Calculated properties

pristine Ru(0001) against a methylated amorphous SiO2 model of SiOCH bearing 2.8 Si-CH3 and 1.4 OH groups per nm², initial uptake of tricarbonyl(1,3-cyclohexadiene)ruthenium after the inhibitor 3-hexyne (100 Pa; a layer with a one-molecule gap in each cell wherever it stays), precursor partial pressure 10 Pa
functional: transition-state theory on optB88-vdW//r²SCAN+rVV10 (no better than guessing on published processes)
remark: r2SCAN+rVV10 missed its lab check on sticking probabilities; first steps on ideal surfaces, not a film's selectivity; one patch of a glass that a learned potential made; the limits are for a further step that takes 1 s or no time; the slab may have a lower form; this approach missed its lab check on selectivity; uptake on Ru(0001) is rough
lower bound on the base-10 logarithm of the uptake rate on Ru(0001) relative to SiOCH at 150 °C: 4.4
lower bound on the base-10 logarithm of the uptake rate on Ru(0001) relative to SiOCH at 250 °C: 3.3
lower bound on the base-10 logarithm of the uptake rate on Ru(0001) relative to SiOCH at 350 °C: 2.7
orders of magnitude by which uptake on Ru(0001) is faster than on SiOCH at 150 °C, upper limit: 5.9
orders of magnitude by which uptake on Ru(0001) is faster than on SiOCH at 250 °C, upper limit: 5.2
orders of magnitude by which uptake on Ru(0001) is faster than on SiOCH at 350 °C, upper limit: 4.1